Simulation summary

| Formula | Symmetry | Case | Functional | Remark | Work function [eV] |
|---|---|---|---|---|---|
| MnSn2Te4 | C2/m | (1 0 0)-oriented surface, 6.8 Å thick | HSE06 hybrid DFT | doubtful | 4.37 |
| V4WRu | Cmmm | (100) surface, 8.4 Å film | optB88-vdW | - | 4.87 |
| Ru2CoAl3 | P4/nmm | (100) surface, 10.4 Å film | r2SCAN meta-GGA | - | 4.76 |
| AuO | P21/c | (1 1 0)-oriented surface, 14.0 Å thick | DFT (PBEsol) | - | 6.32 |